DFT results

Formula & Symmetry & Case & Theory & Remark & Highest phonon wavenumber at q = 0 (without LO–TO splitting) [cm⁻¹] & lab value \\
\hline
Ti$_{4}$ZrC$_{5}$ & I4/m & - & DFT (PBEsol) & without LO-TO splitting & 692 & - \\
chalcopyrite CGSe & I-42d & - & hybrid DFT (HSE06) & without LO-TO splitting & 248 & highest zone-centre phonon = 273 cm⁻¹ (chalcopyrite, single crystal, E mode, Raman) \\
TiZrCrMo3 & R3m & - & PET-OMat-S (machine-learned potential) & without LO-TO splitting & 344 & - \\
MnVCs$_{2}$F$_{6}$ & Fm-3m & on the lattice of Rb2VMnF6 & SevenNet-0 (machine-learned potential) & without LO-TO splitting & 406 & - \\